NH2 on NH-covered TiN(111) (θ = 1 ML NH, next-layer N sites), non-dissociative adsorption, θ = 1.08 nm⁻² | rev-vdW-DF2 (remark: an idealized termination; at best metastable, as a reacted form is lower in r2SCAN+rVV10; a bond of the surface opens) | length of the shortest adsorbate-to-surface N-Ti bond: 1.92 Å
EtNH2 adsorbed on bare anatase TiO2(101), coverage 0.86 per nm², intact | r2SCAN+rVV10 | length of the shortest adsorbate-to-surface N-Ti bond: 2.27 Å | largest change in carbon-nitrogen bond length on adsorption: 0.017 Å | largest change in carbon-hydrogen bond length on adsorption: -0.010 Å